DFT results

1. PtCoMn2 in P4/mmm, #123: RPA@PBEsol (remark: doubtful: it includes the strain energy of another functional's geometry) formation energy from the elements -0.27 eV atom⁻¹